Cl-passivated Si(001)-(2×1), reaction SiH4(g) + Cl* → SiH3* + HCl(g) (exchange with a surface group; the two bonds swap partners) at a surface Ge atom next to Ge, 2.36 nm² surface cell by r2SCAN+rVV10 (remark: not checked against measurements; other bonds change too) → ΔE$_{rxn}$ from the separated reactants to the separated products 0.20 eV, pre-desorption reaction energy, from separated reactants to adsorbed products 0.31 eV
Ta_4 on bare β-Mo$_2$N-type tetragonal W$_2$N(001) by DFT-PBEsol (remark: the surface is metastable, as it has a lower form; the same calculation in r2SCAN+rVV10 missed its lab check; reactions weren't searched for, so a lower one may exist) → energy of the surface-bond-breaking configuration relative to the lowest-energy intact configuration -0.70 eV
Y- and Nb-codoped o-ZrO$_2$ (Pca2₁), Y at 6.25% and Nb at 6.25% of the cation sublattice, (001) film with ε$_{xx}$ = ε$_{yy}$ = -2% in the film plane, one quasirandom Zr$_{28}$Y$_2$Nb$_2$O$_{64}$ supercell, monodomain, index 1 for the long axis, index 3 for the polarization direction relative to fluorite by DFT-PBEsol (remark: not checked against measurements) → d33,f (clamped film, out-of-plane) -2.43 pm/V
exchange reaction TaBr$_5$(g) + Si$_2$H$_6$(g) → TaHBr$_4$(g) + SiH$_3$SiH$_2$Br(g) by PBE0-D3(BJ)//ωB97X-D3(BJ) (remark: not checked against measurements) → Δ$_r$H(298 K) 28.9 kJ/mol
amorphous form of In$_2$O$_3$, O atom (bonded to 4 In; 2.28 Å from the defect) at interstitial H (charge +1; as a hydroxyl; nearest metals In at 2.5 Å, In at 2.5 Å, In at 2.6 Å, In at 2.7 Å and In at 2.8 Å) by HSE06 on r2SCAN geometries (remark: such values missed their lab check; a learned potential made the glass) → nuclear quadrupole coupling constant C_Q of ¹⁷O -2.85 MHz
rutile TiO2 with 1 Zr for Ti in 8 formula units, stress-free, space group C2/m, the ideal rutile cell's axes a ≤ b by PBEsol on r2SCAN+rVV10 geometries (remark: not checked against measurements) → a-axis Born effective charge averaged over the Ti atoms 5.99 e, average Born dynamical charge of Ti along b 5.99 e, site-averaged BEC of Ti along c 7.37 e, a-axis Born effective charge averaged over the Zr atoms 6.01 e, average Born dynamical charge of Zr along b 6.01 e, site-averaged BEC of Zr along c 7.17 e
isolated system of two neutral platinum atoms, ΔE = E$_{pair}$ − ΣE_atom, lowest electronic state identified by scalar-relativistic LDA (remark: not checked against measurements) → interaction energy at a separation of 0.45 Å 7945.5 eV, interaction energy at a separation of 0.5 Å 5514.9 eV, interaction energy at a separation of 0.6 Å 2832.9 eV, interaction energy at a separation of 0.7 Å 1569.4 eV, interaction energy at a separation of 0.8 Å 905.1 eV, interaction energy at a separation of 0.9 Å 536.5 eV
dissociative electron ionisation of an isolated ReO$_3$Cl molecule into ReO$_2$Cl⁺, atomic oxygen and 2 outgoing electrons by r2SCAN-D4//ωB97X-D3(BJ) (remark: not checked against measurements) → minimum energy thermochemically required for the reaction at 0 K 15.94 eV
HfAl [Cmcm], interstitial Cl by RPBE (remark: not checked against measurements) → defect formation energy relative to the lowest-energy Cl site at the Hf-rich limit where a native defect becomes spontaneous 1.47 eV, defect formation energy relative to the lowest-energy Cl site at the Al-rich limit where a native defect becomes spontaneous 0.30 eV, defect formation energy relative to the lowest-energy Cl site, with chemical potentials halfway between their extremes 0.88 eV
amorphous InGaZnO$_4$ cooled from the melt at 270 K/ps, Zn atom (bonded to 4 O at 1.89 to 2.03 Å), defect-free, melt-quenched sample 8 by HSE06 on r2SCAN geometries (remark: such values missed their lab check; a learned potential made the glass) → ⁶⁷Zn quadrupolar coupling constant C_Q 19.6 MHz
germanium (100) surface, 2×1 dimer reconstruction, with one hydrogen atom on each dimer atom, SiH3Cl adsorbed, 1.28 nm² supercell by r2SCAN+rVV10 (remark: not checked against measurements) → adsorption energy for molecular (undissociated) adsorption, negative if favourable -0.27 eV
Si [Fd-3m], interstitial Mg at the Frank partial of interstitial type, Burgers vector 1/3⟨111⟩, line along ⟨110⟩, fault plane (111), core structure: 5/7 ring, with every atom fourfold, one defect per 15.4 Å of line by HSE06 on r2SCAN geometries (remark: the same calculation in r2SCAN missed its lab check) → defect–dislocation binding energy at midgap E$_F$, q = 0 at the core and q = +2 in the bulk, positive for attraction 0.78 eV, binding energy to the dislocation in charge state +2 (positive = attractive) 0.74 eV